Calculated properties

clean Mo(110), band of the C-H stretch of CH bonded to two C and Mo (one mode per cell) at the reacting site before the step C5H5* + H* → CpH (earlier: CpH dissociates at a bond to H), 1.1 nm² surface cell by r²SCAN+rVV10 (remark: such values missed their lab check in r2SCAN+rVV10) -> harmonic wavenumber 3196 cm-1, anharmonic wavenumber (Morse estimate) 3067 cm-1, harmonic wavenumber with D in place of H 2364 cm-1
(101) surface of α-cristobalite SiO2 with 4.9 Q³ silanols/nm², band of the antisymmetric Si-C stretch of CH3 bonded to Si (mixed with the rock of CH3 bonded to Si; one mode per cell) at the reacting site before the step O-SiMe3* + GaMe3 → O-GaMe2* + SiMe4 (earlier: SiMe3(NMe2) binds at O-H and loses NMe2 as HNMe2), 1.6 nm² surface cell by rev-vdW-DF2 (remark: such values missed their lab check in r2SCAN+rVV10; less sure, as it couples to atoms that were held) -> harmonic wavenumber 678 cm-1